Formula, Symmetry, Functional, Remark, Result
Na2MoCl2F4, "C2/m, no. 12", DFT-r2SCAN, -, average F nearest-neighbor distance 1.944 Å; average Cl nearest-neighbor distance 2.399 Å
Ge2SnCl7F, "Cm, no. 8", r2SCAN+rVV10, -, average F nearest-neighbor distance 2.068 Å; average Cl nearest-neighbor distance 2.388 Å
Fr2NiH2F2, "Fmmm, no. 69", DFT-HSE06, -, average F nearest-neighbor distance 1.848 Å
Cs2AgAuCl5F, "Fmm2, no. 42", DFT-HSE06, doubtful: two programs disagree under PBEsol, average F nearest-neighbor distance 1.979 Å; average Cl nearest-neighbor distance 2.324 Å